Simulation summary

clean (10-10)-oriented AlN surface, surface Al atom (bonded to 4 N, and to Al of the adsorbate; 1.1 Å below the adsorbate-free surface's top heavy atom) beside intact adsorbed AlCl3, coverage = 1.08/nm2 / r2SCAN on r2SCAN+rVV10 geometries (remark: at best metastable, as a reacted form is lower) / ground-state partial charge on Al from Bader analysis 2.39 e / Q_Bader of Al (final state, incl. core-hole charge) 2.67 e
bare α-Al2O3(0001), surface Al atom (bonded to 3 O, and to Cl of the adsorbate; 0.3 Å above the adsorbate-free surface's top heavy atom) beside intact adsorbed SiHCl3, coverage 0.73 per nm² / r2SCAN on r2SCAN+rVV10 geometries (remark: at best metastable, as a reacted form is lower; a bond of the surface opens) / ground-state partial charge on Al from Bader analysis 2.46 e / Q_Bader of Al (final state, incl. core-hole charge) 2.90 e
clean (110)-oriented RuAl surface, surface Al atom (bonded to 6 Ru and 3 Al, and to N of the adsorbate; level with the adsorbate-free surface's top heavy atom) beside adsorbed atomic N, coverage = 1.00/nm2 / r2SCAN on r2SCAN+rVV10 geometries / ground-state partial charge on Al from Bader analysis 1.91 e / Q_Bader of Al (final state, incl. core-hole charge) 0.74 e
clean (110)-oriented NiAl surface, surface Al atom (bonded to 6 Ni and 4 Al, and to Ga of the adsorbate; 0.1 Å above the adsorbate-free surface's top heavy atom) beside intact adsorbed GaEt3, coverage = 1.08/nm2 / r2SCAN on r2SCAN+rVV10 geometries (remark: at best metastable, as a reacted form is lower) / ground-state partial charge on Al from Bader analysis 1.69 e / Q_Bader of Al (final state, incl. core-hole charge) 0.13 e